With transition-state theory on r²SCAN+rVV10, we obtain for tricarbonyl(cycloheptatriene)molybdenum adsorbed on a full inhibitor layer of butanethiol (bound by BuSH → C4H9S* + ½ H2; 5.6 per nm²), less one molecule per cell, on bare TiN(100) (1.78 nm² cell, gas at 10 Pa) (remark: not checked against measurements; the reference layer relaxed to a lower form; with estimated vibrations) a base-10 logarithm of the equilibrium fractional coverage of the intact adsorbate at 250 °C, without reactions of -9.3.
Calculations on HfCl4 adsorbed on a full inhibitor layer of butanethiol (bound by BuSH → C4H9S* + H*; 0.7 per nm²) on dried amorphous SiO₂ with 1.4 × 10¹⁴ free OH/cm² and strained, exposed surface Si (surface cell area 1.45 nm², p = 10 Pa) with transition-state theory on optB88-vdW//r²SCAN+rVV10 (remark: not checked against measurements; one patch of a glass that a learned potential made; the slab has a lower form; with estimated vibrations) yield a base-10 logarithm of the equilibrium fractional coverage of the intact adsorbate at 250 °C, without reactions of -3.3.
With transition-state theory on HSE06-D3(BJ)//r²SCAN+rVV10, we obtain for (cyclopentadienyl)tris(dimethylamido)hafnium adsorbed on a full inhibitor layer of CF3COOH (bound by CF3COOH + NH2* → C2O2F3* + NH3; 3.4 per nm²), less one molecule per cell, on amorphous Si3N4 with 4.3 NH2 and 4.3 NH per nm² (1.16 nm² cell, gas at 10 Pa) (remark: not checked against measurements; one patch of a glass that a learned potential made; the slab has a lower form; with estimated vibrations) a base-10 logarithm of the equilibrium fractional coverage of the intact adsorbate at 250 °C, without reactions of -7.0.
With transition-state theory on r²SCAN+rVV10, we obtain for Ge2H6 adsorbed on bare Si0.5Ge0.5(100), with buckled dimers (p(2×2)) (1.22 nm² cell, gas at 10 Pa) (remark: not checked against measurements; one random arrangement of the alloy) a base-10 logarithm of the equilibrium fractional coverage of the intact adsorbate at 250 °C, without reactions of -5.9.
With transition-state theory on rev-vdW-DF2//r²SCAN+rVV10, we obtain for bis(ethylcyclopentadienyl)ruthenium adsorbed on a full inhibitor layer of acetic acid (bound by AcOH + OH* → C2H3O2* + H2O; 5.4 per nm²), less one molecule per cell, on amorphous Al2O3 with 7.2 OH per nm² (1.11 nm² cell, gas at 10 Pa) (remark: not checked against measurements; one patch of a glass that a learned potential made; the reference layer relaxed to a lower form; the slab has a lower form; with estimated vibrations) a base-10 logarithm of the equilibrium fractional coverage of the intact adsorbate at 250 °C, without reactions of -7.5.
With transition-state theory on optB88-vdW//r²SCAN+rVV10, we obtain for RuO4 adsorbed on bare tetragonal W2N(001), of the β-Mo2N type (surface cell area 1.46 nm², p = 10 Pa) (remark: not checked against measurements; its electronic state is in doubt; the slab has a lower form) a base-10 logarithm of the equilibrium fractional coverage of the intact adsorbate at 250 °C, without reactions of 0.0.
With transition-state theory on rev-vdW-DF2//r²SCAN+rVV10, we obtain for MoCl5 adsorbed on a full inhibitor layer of butanethiol (bound by BuSH + OH* → C4H9S* + H2O; 3.0 per nm²) on hydroxylated ZrO₂(1̄11) in the monoclinic phase, with 4.5 bridging OH/nm² (surface cell area 1.33 nm², p = 10 Pa) (remark: not checked against measurements; with estimated vibrations) a base-10 logarithm of the equilibrium fractional coverage of the intact adsorbate at 400 °C, without reactions of 0.0.
Calculations on MoCl5 adsorbed on a full inhibitor layer of trimethoxy(phenyl)silane (bound by SiPh(OMe)3 → SiC9H13O3* + ½ H2; 1.3 per nm²), less one molecule per cell, on bare tungsten(110) (surface cell area 1.48 nm², p = 10 Pa) with transition-state theory on rev-vdW-DF2//r²SCAN+rVV10 (remark: not checked against measurements; with estimated vibrations) yield a base-10 logarithm of the equilibrium fractional coverage of the intact adsorbate at 400 °C, without reactions of 0.0.
With transition-state theory on r²SCAN+rVV10, we obtain for pentanenitrile adsorbed on amorphous HfO2 with 6.7 OH per nm² (1.19 nm² cell, gas at 10 Pa) (remark: not checked against measurements; one patch of a glass that a learned potential made) a base-10 logarithm of the equilibrium fractional coverage of the intact adsorbate at 250 °C, without reactions of -3.1.
With transition-state theory on r²SCAN+rVV10, we obtain for pentakis(dimethylamido)tantalum adsorbed on Cu native-oxide surrogate, Cu₂O(100) with 5.6 bridging OH per square nanometer (surface cell area 1.43 nm², p = 10 Pa) (remark: not checked against measurements) a base-10 logarithm of the equilibrium fractional coverage of the intact adsorbate at 250 °C, without reactions of -3.7.
Calculations on RuO4 adsorbed on a full inhibitor layer of iodoethane (bound by EtI → C2H4* + I* + ½ H2; 2.5 per nm²), less one molecule per cell, on bare ruthenium(0001) (surface cell area 1.57 nm², p = 10 Pa) with transition-state theory on optB88-vdW//r²SCAN+rVV10 (remark: not checked against measurements; with estimated vibrations) yield a base-10 logarithm of the equilibrium fractional coverage of the intact adsorbate at 250 °C, without reactions of 0.0.
With transition-state theory on rev-vdW-DF2//r²SCAN+rVV10, we obtain for MoOCl4 adsorbed on a full inhibitor layer of butanal (bound by butanal → C4H7O* + ½ H2; 5.9 per nm²) on bare molybdenum(110) (surface cell area 1.54 nm², p = 10 Pa) (remark: not checked against measurements; each molecule is taken to wait as the bound ion; the adsorbed precursor is ionized, so this holds only at about one per cell; with estimated vibrations) a base-10 logarithm of the equilibrium fractional coverage of the intact adsorbate at 400 °C, without reactions of -1.2.
Calculations on bis(cyclopentadienyl)dimethylhafnium adsorbed on amorphous Ta₂O₅ with 4.7 OH per 100 Å² of surface (surface cell area 1.27 nm², p = 10 Pa) with transition-state theory on ωB97M-V//r²SCAN+rVV10 (remark: not checked against measurements; one patch of a glass that a learned potential made; the slab has a lower form) yield a base-10 logarithm of the equilibrium fractional coverage of the intact adsorbate at 250 °C, without reactions of -1.7.
With transition-state theory on rev-vdW-DF2//r²SCAN+rVV10, we obtain for (cyclopentadienyl)tris(dimethylamido)hafnium adsorbed on a full inhibitor layer of 3-hexyne (bound by hexyne → C6H9* + ½ H2; 2.7 per nm²) on bare copper(111) (surface cell area 1.48 nm², p = 10 Pa) (remark: not checked against measurements; the inhibitors move aside, over an unknown barrier; with estimated vibrations) a base-10 logarithm of the equilibrium fractional coverage of the intact adsorbate at 250 °C, without reactions of -9.2.
With transition-state theory on rev-vdW-DF2//r²SCAN+rVV10, we obtain for bis(acetylacetonato)dicarbonylruthenium adsorbed on AlN(0001), with NH2 on three in four of the top Al atoms and NH3 on the rest (1.00 nm² cell, gas at 10 Pa) (remark: not checked against measurements; crowded by its periodic images; the polar slab has an unscreened field) a base-10 logarithm of the equilibrium fractional coverage of the intact adsorbate at 250 °C, without reactions of -9.9.
With transition-state theory on optB88-vdW//r²SCAN+rVV10, we obtain for tricarbonyl(trimethylenemethane)ruthenium adsorbed on a full inhibitor layer of acetylacetone (enol) (bound by Hacac + OH* → C5H7O2* + H2O; 2.0 per nm²) on amorphous TiO₂ with 4.1 OH per 100 Å² of surface (surface cell area 1.46 nm², p = 10 Pa) (remark: not checked against measurements; one patch of a glass that a learned potential made; with estimated vibrations) a base-10 logarithm of the equilibrium fractional coverage of the intact adsorbate at 250 °C, without reactions of -4.5.
With transition-state theory on rev-vdW-DF2//r²SCAN+rVV10, we obtain for tricarbonyl(trimethylenemethane)ruthenium adsorbed on a full inhibitor layer of butanethiol (bound by BuSH → C4H9S* + ½ H2; 5.4 per nm²), less one molecule per cell, on bare Pt(111) (1.67 nm² cell, gas at 10 Pa) (remark: not checked against measurements; with estimated vibrations) a base-10 logarithm of the equilibrium fractional coverage of the intact adsorbate at 250 °C, without reactions of -9.5.
With transition-state theory on HSE06-D3(BJ)//r²SCAN+rVV10, we obtain for dicarbonyl(cyclopentadienyl)(ethyl)ruthenium adsorbed on H/Si(100)-(2×1) at one H per dimer atom (surface cell area 1.18 nm², p = 10 Pa) (remark: not checked against measurements) a base-10 logarithm of the equilibrium fractional coverage of the intact adsorbate at 250 °C, without reactions of -8.3.